Task: estimate the MACE-MPA-0 (machine-learned potential) result for the (010) surface of PbSO3 (P21/m) (8.0 Å thick film).
Answer: specific surface energy 0.26 J/m²

Q: What does PBE give for antifluorite Li2S (Fm-3m)?
A: The ε∞ (isotropic average) is 3.888, the zero-frequency electronic refractive index (directional average) is 1.972 and the signed birefringence (nε − nω) is 0.000.

Task: estimate the r2SCAN result for a gallium dopant on an aluminum site (Ga_Al) in 2H-AlN (1 in every 24 substituted).
Answer: substitutional energy 2.06 eV

Q: What does PBE+D3 give for Sn substituting for In in InGaAl2P4 (P-42m) (1 in 4) (remark: doubtful: it includes the strain energy of another functional's geometry)?
A: The substitutional energy is 1.25 eV.

Task: estimate the PBE result for a silver dopant on a thallium site (Ag_Tl) in TlBi2 (P6/mmm) (1 in every 12 substituted) (remark: doubtful).
Answer: electronic DOS in a window of about ±0.4 eV centered on the Fermi energy 0.410 states/eV per atom

Task: estimate the PBEsol result for the (001) surface of NbSeBr (F-43m) (15.5 Å thick film).
Answer: calculated electronic band gap 0.00 eV

Q: What does SevenNet-l3i5 (machine-learned potential) give for BaCuNiAs2 (I-4m2)?
A: The ΔHf is -0.59 eV per atom.

Q: What does PET-OMAD-S (machine-learned potential) give for a niobium dopant on a molybdenum site (Nb_Mo) in ordered W0.5Mo0.5O3 (P4mm) (1 in every 4 substituted)?
A: The substitutional energy is -1.04 eV.

Q: What does optB88-vdW give for ScCd3 (P63/mmc)?
A: The electronic DOS in a window of about ±0.4 eV centered on the Fermi energy is 0.620 states/eV per atom.

Q: What does PBEsol give for the (311) surface of Mo (Im-3m) (5.7 Å film)?
A: The electronic DOS in a window of about ±0.2 eV centered on the Fermi energy is 1.001 states/eV per atom.

Task: estimate the LDA result for Y2SiGeO7 (Cm) (remark: doubtful: it includes the strain energy of another functional's geometry).
Answer: ΔHf -3.27 eV per atom

Q: What does PBE0@PBE give for the (110) surface of HP3-SiS2 (5.7 Å thick film)?
A: The calculated electronic band gap is 3.93 eV.

Q: What does LDA give for the (11-20) surface of TaNbCN (P3m1) (7.5 Å film) (remark: doubtful: it includes the strain energy of another functional's geometry)?
A: The specific surface energy is 3.67 J/m².

Q: What does PBEsol give for Ni5PtSi3 (Amm2)?
A: The electronic DOS in a window of about ±0.4 eV centered on the Fermi energy is 0.307 states/eV per atom.

Task: estimate the WC result for a (111) film of Zr (about 10 Å thick, with Hf for the outermost Zr).
Answer: electronic DOS in a window of about ±0.2 eV centered on the Fermi energy 1.561 states/eV per atom

Task: estimate the Stillinger-Weber (force field) result for Cd2HgZn5S8 (Pm).
Answer: S-wave velocity of the polycrystalline material 2.624 km/s and θD from elastic constants 314.1 K